Calculated properties

Q: What does r2SCAN on HSE06 geometries give for C on the O site next to C on the O site in ferroelectric orthorhombic hafnium dioxide (charge -1, spin 1/2, on the O site with 4 Hf at a mean 2.18 Å and the O site with 4 Hf at a mean 2.18 Å, about C1 symmetry, nucleus: Hf with 6 O at 2.05 to 2.27 Å and 1 C at 2.33 Å, 3.56 Å from the atom with the most spin) (remark: hardly checked against measurements for such a metal; the electron may be partly the host's own; the orbital term is left out, and may be large; the isotropic part lacks core polarization)?
A: The isotropic component of the ¹⁷⁷Hf hyperfine tensor is 73.1 MHz and the ¹⁷⁷Hf dipolar HFC A_dip (A∥ = A_iso + 2A_dip) is 3.78 MHz.